First-principles data

formula; system; functional; remark; result
diamond cubic Si; Al_Si-Se_Si pair, charge 0, spin 1/2, about C3v symmetry, nucleus: Se with 3 Si at 2.50 to 2.51 Å and 1 Al at 2.55 Å, part of the defect, 2.5 Å from the atom with the most spin; r²SCAN on HSE06 geometries; probably depends on the cell's size; atomic spin population (Voronoi partitioning) 0.030 electrons
m-HfO2; Nb_Hf-Y_Hf pair, charge -1, spin 1/2, about C1 symmetry, nucleus: Hf with 7 O at 2.06 to 2.25 Å, 3.44 Å from the atom with the most spin; PBEsol on HSE06 geometries; -; atomic spin population (Voronoi partitioning) 0.011 electrons
β-CSi; Mn_Si, 3C polytype, charge -1, spin 2, about Cs symmetry, nucleus: Si with 4 C at 1.82 to 1.89 Å, 3.11 Å from the atom with the most spin, mean of 2 alike; HSE06; -; "atomic spin population (Voronoi partitioning) 0.024 electrons; s-orbital spin population in the atom's PAW sphere 0.003 electrons; local p-channel spin population (PAW-sphere projection) 0.004 electrons; d-orbital spin population in the atom's PAW sphere 0.005 electrons"